{"compound": "2H-molybdenum(IV) sulfide", "space_group": "No. 194", "method": "DD-r2SCANH with spin-orbit coupling", "bandgap difference (lowest direct − fundamental, DD-r2SCANH) [eV]": 0.63}
{"compound": "Ni4Pt12Si16B", "space_group": "No. 6", "system": "no spin", "method": "DFT-r2SCAN", "volume per atom [Å^3/atom]": 14.1}
{"compound": "CrAl3", "space_group": "No. 139", "system": "no spin", "measured": "CrAl3 (phase not stated): formation enthalpy -12 kcal/mol (298 K)", "method": "DFT-r2SCAN", "formation energy [eV/atom]": -0.03}
{"compound": "Nd5Te7", "space_group": "No. 12", "system": "(101) surface", "method": "r2SCAN+rVV10", "work function Φ [eV]": 4.20}
{"compound": "CuHg2BSe4", "space_group": "I-42m", "system": "(211) surface", "method": "r2SCAN+rVV10", "surface energy per unit area [J/m²]": 0.42}
{"compound": "Sc5Au2Sb", "space_group": "No. 140", "method": "DFT-r2SCAN", "crystallographic density Dx [g/cm³]": 7.03, "decomposition energy ΔEd (compound minus competing phases) [meV/atom]": 30, "atomization energy per atom [eV/atom]": 4.49, "total density of states (TDOS) at EF [per eV per atom]": 0.89}
{"compound": "4H-silicon carbide", "space_group": "No. 186", "measured": "bulk modulus 220 GPa (4H, 300 K, adiabatic, from measured elastic constants)", "method": "DFT-r2SCAN", "K0 [GPa]": 228}
{"compound": "ordered ZnSnSb1.5As0.5", "space_group": "No. 5", "method": "r2SCAN+rVV10", "crystallographic density Dx [g/cm³]": 5.69, "decomposition energy ΔEd (compound minus competing phases) [meV/atom]": 11, "atomization energy per atom [eV/atom]": 2.81}
{"compound": "CuNi3O6", "space_group": "No. 65", "system": "neutral V_O, O-rich", "method": "DFT-r2SCAN", "formation enthalpy [eV]": 1.59}
{"compound": "GdAuZn2", "space_group": "Cmcm", "method": "DFT-r2SCAN", "K0 [GPa]": 93}
{"compound": "Sc2SeS2", "space_group": "No. 12", "method": "DFT-r2SCAN", "modulus of rigidity [GPa]": 40, "E [GPa]": 99}
{"compound": "Ag2CdSnSe2S2", "space_group": "No. 5", "system": "Ru_Sn", "method": "the study of a defect (r2SCAN+rVV10, against HSE06's band edges)", "defect formation energy at mid-gap under the most favorable growth conditions [eV]": 2.35}
{"compound": "NiSi64", "space_group": "No. 166", "system": "O_i", "method": "DFT-r2SCAN", "volume change on inserting one O atom [Å³]": 10.6, "M_tot(host cell + one O atom) − M_tot(host cell) [μB]": 0.00}
{"compound": "BiTeSe", "space_group": "No. 14", "method": "DFT-r2SCAN", "volume per atom [Å^3/atom]": 32.4}
{"compound": "Ca3BeCo16O32", "space_group": "P1", "method": "r2SCAN+U", "crystallographic density Dx [g/cm³]": 4.56, "decomposition energy ΔEd (compound minus competing phases) [meV/atom]": 94}
{"compound": "Na3AlAs2", "space_group": "No. 72", "method": "DFT-HSE06", "theoretical Eg^dir [eV]": 1.75, "theoretical Eg (with SOC) [eV]": 1.64}
{"compound": "Cd4BeTe5", "space_group": "No. 119", "method": "r2SCAN+rVV10", "net spin moment [μB per atom]": 0.00}
{"compound": "PdSO3", "space_group": "P21/m", "method": "r2SCAN+rVV10", "crystallographic density Dx [g/cm³]": 4.44, "decomposition energy ΔEd (compound minus competing phases) [meV/atom]": 53, "atomization energy per atom [eV/atom]": 4.17}
{"compound": "Sr2Ho3Te6", "space_group": "No. 12", "method": "DFT-r2SCAN", "remark": "4f moments left out", "net spin moment [μB per atom]": 0.00}
{"compound": "MgSeO4 (magnesium selenate)", "space_group": "No. 63", "measured": "MgSeO4 (phase not stated): formation enthalpy -968.51 kJ/mol, or -1.673 eV/atom (298 K)", "method": "DFT-r2SCAN", "formation energy [eV/atom]": -1.57}
{"compound": "ordered Hg0.75Zn0.25Se", "space_group": "No. 121", "system": "(001) surface", "method": "DFT-r2SCAN", "ionisation energy [eV]": 5.52}
{"compound": "Sc2Ti3O9", "space_group": "No. 12", "system": "(001) surface", "method": "r2SCAN+rVV10", "remark": "a learned potential puts a cut that couldn't be used 0.42 J/m² lower; the crystal distorts in a learned potential", "electron affinity (semilocal DFT) [eV]": 5.55, "semilocal ionization energy [eV]": 7.41}
{"compound": "Sr19Ga9N9", "space_group": "C2/m", "method": "r2SCAN+rVV10", "formation energy [eV/atom]": -0.65}
{"compound": "Gd2Os", "space_group": "No. 62", "method": "DFT-r2SCAN", "volume per atom [Å^3/atom]": 24.3}